DFT results

Q: What does DFT (PBEsol) give for rock-salt tantalum carbide [Fm3̄m, no. 225] (+2.4% uniaxial strain parallel to [001]) (remark: doubtful)?
A: The resistivity from phonons at 300 K (along c) is 23.21 μΩ cm.
When unstrained TaC (Fm-3m) is measured, the resistivity is 25 μΩ cm (298 K).